First-principles data

r2SCAN predicts that an O atom (bonded to 2 Ga and 1 Zn; 2.97 Å from the defect) at an O vacancy holding two H (charge +2; as one H on metal and a hydroxyl; the missing O was bonded to 2 In, 1 Ga and 1 Zn; nearest metals In at 2.0 Å, Zn at 2.1 Å, Ga at 2.3 Å, In at 2.8 Å and Zn at 3.2 Å) in amorphous InGaZnO4 (remark: such values missed their lab check; a learned potential made the glass) has a quadrupole coupling C_Q of ¹⁷O of 4.04 MHz and a field-gradient asymmetry η of 0.43.